We ran Stillinger-Weber (force field) on tetragonal ordered Cd₀.₅Hg₀.₅Te (P-4m2) and found that its arithmetic mean of the Voigt and Reuss shear moduli is 17.07 GPa, its polycrystalline Young's modulus (Hill) is 45.15 GPa, its mixing enthalpy with respect to F-43m CdTe and F-43m HgTe is 0.02 meV atom⁻¹, its ν_H is 0.323, its polycrystalline longitudinal elastic wave velocity v_l is 3.059 km/s and its transverse elastic wave velocity in the polycrystal is 1.565 km/s.